## ZrO2 in the polar orthorhombic Pca2_1 structure with N substituted on 1.56% and F on 1.56% of the anion sites, stress-free, Zr32O62NF cell, uniform polarization reversal through the tetragonal structure
r2SCAN results
remark: the same calculation in r2SCAN+rVV10 missed its lab check; real films switch at far lower fields
intrinsic Ec from the steepest slope of the path (forward): 10.8 MV/cm
intrinsic switching field from the maximum slope of the energy path, backward: 9.7 MV/cm

## polar orthorhombic Hf0.5Zr0.5O2 (S.G. 29, Pca21), 3.12% O site vacancies, uncompensated, (111) film at +2% biaxial strain, one quasi-random Hf16Zr16O62 cell, uniform polarization reversal with the polar and spacer layers swapping roles
PBEsol results
remark: the same calculation in r2SCAN+rVV10 missed its lab check; another path to the same state is lower; real films switch at far lower fields
intrinsic Ec from the steepest slope of the path (forward): 15.0 MV/cm
intrinsic switching field from the maximum slope of the energy path, backward: 11.7 MV/cm

## polar Pca2₁ orthorhombic ZrO2, (101) film at -1% biaxial strain, uniform polarization reversal with oxygen crossing the cation planes, through Pbcm
r2SCAN+rVV10 results
remark: this method missed its lab check; real films switch at far lower fields
intrinsic Ec from the steepest slope of the path (forward): 13.1 MV/cm
intrinsic switching field from the maximum slope of the energy path, backward: 13.1 MV/cm

## Hf0.5Zr0.5O2 (polar orthorhombic, No. 29) doped with Mg and Ta on 3.12% and 6.25% of the cation sites respectively, stress-free, one quasi-random Zr15Hf14Ta2MgO64 cell, uniform polarization reversal with oxygen crossing the cation planes, through Pbcm
r2SCAN+rVV10 results
remark: this method missed its lab check; real films switch at far lower fields
intrinsic Ec from the steepest slope of the path (forward): 15.3 MV/cm
intrinsic switching field from the maximum slope of the energy path, backward: 15.4 MV/cm

## Hf0.5Zr0.5O2:Gd (Pca2₁, 12.5% cation-site substitution, 3.12% of O sites vacant for charge balance), (111) film at 0% biaxial strain, one quasi-random Hf14Zr14Gd4O62 cell, uniform polarization reversal with oxygen crossing the cation planes, through Pbcm
LDA results
remark: the same calculation in r2SCAN+rVV10 missed its lab check; real films switch at far lower fields
intrinsic Ec from the steepest slope of the path (forward): 23.1 MV/cm
intrinsic switching field from the maximum slope of the energy path, backward: 27.5 MV/cm

## Sc/Cl co-substituted polar orthorhombic ZrO2, Sc at 6.25% of the cation sublattice and Cl at 3.12% of the anion sublattice, stress-free, one quasi-random Zr30Sc2O62Cl2 cell, uniform polarization reversal with oxygen crossing the cation planes, through Pbcm
LDA results
remark: the same calculation in r2SCAN+rVV10 missed its lab check; real films switch at far lower fields
intrinsic Ec from the steepest slope of the path (forward): 12.9 MV/cm
intrinsic switching field from the maximum slope of the energy path, backward: 12.4 MV/cm

## polar orthorhombic (Pca21) Hf0.5Zr0.5O2 with Mg on 3.12% of the cation sites, compensating vacancies on 1.56% of the O sites and uncompensated vacancies on 1.56% of the O sites, stress-free, one quasi-random Zr16Hf15MgO62 cell, uniform polarization reversal through the tetragonal structure
PBEsol results
remark: the same calculation in r2SCAN+rVV10 missed its lab check; real films switch at far lower fields
intrinsic Ec from the steepest slope of the path (forward): 9.2 MV/cm
intrinsic switching field from the maximum slope of the energy path, backward: 10.4 MV/cm

## polar orthorhombic Hf0.75Zr0.25O2 with Ti substituting for 3.12% of the cations, stress-free, one quasi-random Hf23Zr8TiO64 cell, uniform polarization reversal with oxygen crossing the cation planes, through Pbcm
PBEsol results
remark: the same calculation in r2SCAN+rVV10 missed its lab check; real films switch at far lower fields
intrinsic Ec from the steepest slope of the path (forward): 16.3 MV/cm
intrinsic switching field from the maximum slope of the energy path, backward: 16.3 MV/cm

## (Sr, Ti)-codoped w-GaN with Sr on 4.17% and Ti on 4.17% of cation sites, stress-free, one quasi-random Ga44Sr2Ti2N48 cell, uniform polarization reversal through the layered hexagonal structure
r2SCAN+rVV10 results
remark: this method missed its lab check; real films switch at far lower fields
intrinsic Ec from the steepest slope of the path (forward): 38.5 MV/cm
intrinsic switching field from the maximum slope of the energy path, backward: 38.6 MV/cm

## (Ca, Hf)-codoped w-GaN with Ca on 16.7% and Hf on 16.7% of cation sites, (0001) film at +2% biaxial strain, one quasi-random Ga32Ca8Hf8N48 cell, uniform polarization reversal through the layered hexagonal structure
PBEsol results
remark: the same calculation in r2SCAN+rVV10 missed its lab check; real films switch at far lower fields
intrinsic Ec from the steepest slope of the path (forward): 19.8 MV/cm
intrinsic switching field from the maximum slope of the energy path, backward: 19.9 MV/cm

## wurtzite AlN with Ga on 4.17% of the cation sites and La on 4.17% of the cation sites, stress-free, one quasi-random Al44Ga2La2N48 cell, uniform polarization reversal through the layered hexagonal structure
r2SCAN+rVV10 results
remark: this method missed its lab check; real films switch at far lower fields
intrinsic Ec from the steepest slope of the path (forward): 33.7 MV/cm
intrinsic switching field from the maximum slope of the energy path, backward: 33.9 MV/cm

## w-AlN with 8.33% P on the anion sublattice, stress-free, Al48P4N44 cell, uniform polarization reversal through the layered hexagonal structure
LDA results
remark: the same calculation in r2SCAN+rVV10 missed its lab check; real films switch at far lower fields
intrinsic Ec from the steepest slope of the path (forward): 37.7 MV/cm
intrinsic switching field from the maximum slope of the energy path, backward: 37.7 MV/cm

## wurtzite AlN with P on 4.17% of the anion sites, stress-free, Al48P2N46 cell, uniform polarization reversal through the layered hexagonal structure
PBEsol results
remark: the same calculation in r2SCAN+rVV10 missed its lab check; real films switch at far lower fields
intrinsic Ec from the steepest slope of the path (forward): 32.3 MV/cm
intrinsic switching field from the maximum slope of the energy path, backward: 32.4 MV/cm

## ZrO2 (polar orthorhombic, No. 29) doped with La and V on 3.12% and 3.12% of the cation sites respectively, stress-free, one quasi-random Zr30LaVO64 cell, uniform polarization reversal with oxygen crossing the cation planes, through Pbcm
PBEsol results
remark: the same calculation in r2SCAN+rVV10 missed its lab check; real films switch at far lower fields
intrinsic Ec from the steepest slope of the path (forward): 13.0 MV/cm
intrinsic switching field from the maximum slope of the energy path, backward: 11.7 MV/cm

## ZrO2 (polar orthorhombic, No. 29) doped with Ca and W on 3.12% and 3.12% of the cation sites respectively, stress-free, one quasi-random Zr30CaWO64 cell, uniform polarization reversal through the tetragonal structure
LDA results
remark: the same calculation in r2SCAN+rVV10 missed its lab check; real films switch at far lower fields
intrinsic Ec from the steepest slope of the path (forward): 9.6 MV/cm
intrinsic switching field from the maximum slope of the energy path, backward: 10.0 MV/cm

## polar orthorhombic (Pca21) Hf0.5Zr0.5O2 with Gd on 12.5% of the cation sites and F on 6.25% of the anion sites, stress-free, one quasi-random Hf14Zr14Gd4O60F4 cell, uniform polarization reversal through the tetragonal structure
PBEsol results
remark: the same calculation in r2SCAN+rVV10 missed its lab check; the tetragonal structure is distorted; real films switch at far lower fields
intrinsic Ec from the steepest slope of the path (forward): 14.9 MV/cm
intrinsic switching field from the maximum slope of the energy path, backward: 11.3 MV/cm

## (Sr, Si)-codoped w-AlN with Sr on 4.17% and Si on 4.17% of cation sites, stress-free, one quasi-random Al44Sr2Si2N48 cell, uniform polarization reversal through the layered hexagonal structure
LDA results
remark: the same calculation in r2SCAN+rVV10 missed its lab check; real films switch at far lower fields
intrinsic Ec from the steepest slope of the path (forward): 31.6 MV/cm
intrinsic switching field from the maximum slope of the energy path, backward: 32.4 MV/cm

## o-ZrO2 (Pca21) with 6.25 cation % Al filled layer by layer into adjacent cation planes stacked along [001] and compensating vacancies at 1.56% of the O positions, stress-free, Zr30Al2O63 cell, uniform polarization reversal with the polar and spacer layers swapping roles
PBEsol results
remark: the same calculation in r2SCAN+rVV10 missed its lab check; real films switch at far lower fields
intrinsic Ec from the steepest slope of the path (forward): 7.7 MV/cm
intrinsic switching field from the maximum slope of the energy path, backward: 3.6 MV/cm

## (Be, Zr)-codoped w-AlN with Be on 8.33% and Zr on 8.33% of cation sites, stress-free, one quasi-random Al40Be4Zr4N48 cell, uniform polarization reversal through the layered hexagonal structure
LDA results
remark: the same calculation in r2SCAN+rVV10 missed its lab check; real films switch at far lower fields
intrinsic Ec from the steepest slope of the path (forward): 18.3 MV/cm
intrinsic switching field from the maximum slope of the energy path, backward: 19.4 MV/cm

## polar orthorhombic HfO2 with Ce substituting for 12.5% of the cations, (111) film at +2% biaxial strain, one quasi-random Hf28Ce4O64 cell, uniform polarization reversal with oxygen crossing the cation planes, through Pbcm
PBEsol results
remark: the same calculation in r2SCAN+rVV10 missed its lab check; real films switch at far lower fields
intrinsic Ec from the steepest slope of the path (forward): 17.0 MV/cm
intrinsic switching field from the maximum slope of the energy path, backward: 17.1 MV/cm

## (Mg, Zr)-codoped w-AlN with Mg on 8.33% and Zr on 8.33% of cation sites, (0001) film at 0% biaxial strain, one quasi-random Al40Mg4Zr4N48 cell, uniform polarization reversal through the layered hexagonal structure
r2SCAN+rVV10 results
remark: this method missed its lab check; real films switch at far lower fields
intrinsic Ec from the steepest slope of the path (forward): 29.3 MV/cm
intrinsic switching field from the maximum slope of the energy path, backward: 28.6 MV/cm

## polar orthorhombic (Pca21) Hf0.5Zr0.5O2 with Ce on 12.5% of the cation sites, (001) film at 0% biaxial strain, one quasi-random Hf14Zr14Ce4O64 cell, uniform polarization reversal with oxygen crossing the cation planes, through Pbcm
r2SCAN results
remark: the same calculation in r2SCAN+rVV10 missed its lab check; real films switch at far lower fields
intrinsic Ec from the steepest slope of the path (forward): 15.4 MV/cm
intrinsic switching field from the maximum slope of the energy path, backward: 15.4 MV/cm

## polar orthorhombic (Pca21) HfO2 with Y on 3.12% of the cation sites and H on 1.56% of the anion sites, stress-free, one quasi-random Hf31YO63H cell, uniform polarization reversal with the polar and spacer layers swapping roles
PBEsol results
remark: the same calculation in r2SCAN+rVV10 missed its lab check; another path to the same state is lower; real films switch at far lower fields
intrinsic Ec from the steepest slope of the path (forward): 17.0 MV/cm
intrinsic switching field from the maximum slope of the energy path, backward: 15.8 MV/cm

## polar Pca2₁ orthorhombic Hf0.5Zr0.5O2, (011) film at +2% biaxial strain, one quasi-random Hf16Zr16O64 cell, uniform polarization reversal with oxygen crossing the cation planes, through Pbcm
r2SCAN+rVV10 results
remark: this method missed its lab check; real films switch at far lower fields
intrinsic Ec from the steepest slope of the path (forward): 14.6 MV/cm
intrinsic switching field from the maximum slope of the energy path, backward: 14.9 MV/cm